Simulation summary

## ordered Cu2Hf0.5Zr0.5Se3 (space group Pm)
LDA results
remark: doubtful: it includes the strain energy of another functional's geometry
alloy formation enthalpy from the P21/m parent compounds Cu2HfSe3 and Cu2ZrSe3: 0.116 meV atom⁻¹